At the DFT (LDA) level, monoclinic Fe$_{5}$Pt$_{4}$Pd in C2/m, No. 12 shows a density of states within about 0.4 eV of the Fermi level of 0.809 states/eV per atom, a spin polarisation near the Fermi level of -35.60 % and a largest spin moment on one atom of 2.824 μB. At the DFT-r2SCAN level, tetragonal CuSnSb$_{2}$ in I$\bar{4}$2d, No. 122 shows a lattice constant a of 6.191 Å, a lattice constant c of 12.32 Å, a density of 5.987 g/cm³, a mean distance to the nearest neighbour of 2.606 Å and a shortest distance between two atoms of 2.526 Å. At the PBEsol+DMFT level, a (110)-oriented tetragonal Sc$_{2}$NbZn surface in P4/mmm, No. 123 (6.5 Å thin film) shows a largest lasting moment of a d shell in the paramagnet of 0.147 μB, a largest instantaneous moment of a d shell of 1.814 μB and a mass enhancement of the quasiparticles of 1.034. At the DFT-HSE06 level, a (100)-oriented tetragonal Sc$_{3}$Mo$_{4}$ surface in I4/mmm, No. 139 (4.8 Å thin film) shows a calculated band gap of 0.0 eV. According to MACE-MPA-0 (machine-learned potential), the (110) surface of Sr2AgBi in Fm-3m (14.0 Å film) has a surface energy of 0.4 J/m2. According to PET-OMat-S (machine-learned potential), Zr4Pd2BiSb5 in I-42m has a shear modulus (Hill average) of 29.18 GPa, a Young's modulus (Hill average) of 79.10 GPa, a highest zone-centre vibration of the computed cell of 179.5 cm⁻¹, an energy of mixing from Zr2PdSb3 and Zr2PdBi3 in the P-4m2 structure of 12.41 meV/atom, a Poisson's ratio (Hill average) of 0.355 and a longitudinal speed of sound in a polycrystal of 3.942 km/s. According to r²SCAN+SOC, the (0001) surface of MgAg3 in P63/mmc (9.5 Å film) has a calculated band gap of 0.0 eV. According to DFT-HSE06, monoclinic Ru$_{3}$PtZn in C2/c, No. 15 has a volume of 14 Å³/atom. At the PET-OMat-S (machine-learned potential) level, the (010) surface of Ca6Zn5Ga in Cmmm (7.6 Å film) shows a surface energy of 0.6 J/m2. According to PET-MAD-S 1.6+D3(BJ) (machine-learned potential), a (11$\bar{2}$0)-oriented hexagonal BiSF surface in P6$_{3}$mc, No. 186 (4.0 Å thin film) has a surface energy of 0.4 J/m2. According to vdW-DF2, Ti7Fe4Co2 in C2/m has a calculated band gap of 0.0 eV. According to DFT-PBEsol, a neutral La interstitial in tetragonal LaPtAlSi$_{2}$ in I4mm, No. 107 (45-atom simulation cell) has a density of states within about 0.4 eV of the Fermi level of 0.375 states/eV per atom. At the MS-PBEl level, Ga2Al2P3As in Cmm2 shows a calculated widest gap near the Fermi level of 1.618 eV and a calculated gap between filled and empty levels of 1.618 eV. According to DFT (LDA), the (11-20) surface of HfTe in P-6m2 (7.4 Å film) has an ionization energy of 3.9 eV. According to SOGGA11, monoclinic Co$_{3}$NiAg$_{2}$Al$_{15}$ in Cm, No. 8 (remark: doubtful: it includes the strain energy of another functional's geometry) has a formation energy of -0.1 eV/atom. At the PBEsol+DMFT level, a neutral Ni interstitial in cubic NiCr$_{2}$S$_{4}$ in Fd$\bar{3}$m, No. 227 (28-atom simulation cell) shows a largest lasting moment of a d shell in the paramagnet of 2.931 μB and a largest instantaneous moment of a d shell of 3.207 μB. According to PET-OMat-S (machine-learned potential), a neutral Ti-on-Al antisite (next to 2 Co and 6 Ni) in TiCoNi4Al4 in P1 (30-atom cell, from the pure elements) has a formation energy of 0.3 eV. According to DFT-HSE06, Zn at the Si position (5-fold site) in monoclinic ZrNi$_{2}$Si$_{3}$ in C2/m, No. 12 (1 out of 24) (remark: doubtful) has a substitution energy of 2.4 eV. At the DFT-r2SCAN level, monoclinic La$_{3}$Pd$_{4}$Ge$_{4}$ in C2/m, No. 12 shows a density of states within about 0.4 eV of the Fermi level of 0.614 states/eV per atom. At the DFT-r2SCAN level, tetragonal Ca$_{2}$MgPd$_{3}$Sb$_{4}$ in P$\bar{4}$m2, No. 115 shows a lattice constant a of 4.412 Å and a lattice constant c of 11.90 Å. According to OFR2, a (010)-oriented orthorhombic Zr$_{2}$Co$_{2}$Al surface in Immm, No. 71 (15.6 Å thin film) has a work function of 4.1 eV. At the DFT-r2SCAN level, As at the Sb position (site 1 of 3) in monoclinic Ga$_{7}$P$_{4}$Sb$_{3}$ in Cm, No. 8 (1 out of 9) shows a lattice constant a of 7.009 Å, a lattice constant b of 4.047 Å, a lattice constant c of 23.31 Å, a mean distance from the doped site to its 4 nearest neighbours of 2.427 Å and a change in volume per atom of -1.250 %. According to DFT-r2SCAN, a neutral Si interstitial in hexagonal Hf$_{4}$SiN$_{3}$ in P6$_{3}$/mmc, No. 194 (48-atom simulation cell) has a largest shift of a host atom of 1.358 Å. According to DFT-r2SCAN, a (010)-oriented monoclinic CaMnF$_{6}$ surface in C2/m, No. 12 (11.4 Å thin film) has a surface energy of 0.6 J/m2. At the DFT-HSE06 level, the (100) surface of TaNb8 in I4/mmm (4.9 Å film) shows a work function of 3.6 eV. At the B3LYP level, monoclinic NaSr$_{2}$RuO$_{6}$ in P2$_{1}$/c, No. 14 shows a calculated gap between filled and empty levels of 1.421 eV and a largest spin moment on one atom of 0.557 μB. According to PET-OMat-S (machine-learned potential), tetragonal Ge$_{4}$SSe$_{2}$Te in P4mm, No. 99 has a volume of 24 Å³/atom. According to PET-OMat-S (machine-learned potential), TaMn3Cr2 in Cmmm has a volume of 12 Å³/atom. According to PBEsol+SOC, Hf at the Zn position in ilmenite-type ZnTiO$_{3}$ in R$\bar{3}$, No. 148 (25% Hf doping) has a net spin moment of the cell of 1.998 μB, a largest spin moment on one atom of 0.553 μB and a largest orbital moment on one atom, in size of 0.016 μB. At the AM05+U level, Ge at the P position (site 2 of 6) in monoclinic WMo$_{3}$P$_{6}$As$_{2}$ in Cm, No. 8 (1 out of 18) shows a density of states within about 0.4 eV of the Fermi level of 0.213 states/eV per atom. According to DFT-PBEsol, orthorhombic La$_{3}$Rh$_{2}$In$_{2}$Ga in Amm2, No. 38 has a longitudinal speed of sound in a polycrystal of 3.580 km/s, a transverse speed of sound in a polycrystal of 1.735 km/s and an elastic Debye temperature of 201.2 K. At the DFT-r2SCAN level, Zn at the Ge position (next to 10 Mo) in monoclinic Mo$_{5}$Ge$_{3}$ in C2/c, No. 15 (1 out of 12) shows a density of states within about 0.4 eV of the Fermi level of 0.573 states/eV per atom.